With r2SCAN, we obtain for K<sub>4</sub>Br<sub>3</sub>Cl [Imm2, orthorhombic] a m<sub>e</sub>* of 0.49 m_0. Calculations on NaGe<sub>2</sub>H<sub>3</sub>O<sub>5</sub> [P1, triclinic] with PBEsol yield a m<sub>e</sub>* of 0.50 m_0. Calculations on Zn<sub>2</sub>SnGe<sub>2</sub>O<sub>8</sub> [C2/m, monoclinic] with LDA yield a m<sub>e</sub>* of 0.24 m_0. Calculations on Li<sub>4</sub>SrAs<sub>2</sub> [R-3m, rhombohedral] with r²SCAN+SOC yield a m<sub>e</sub>* of 0.41 m_0.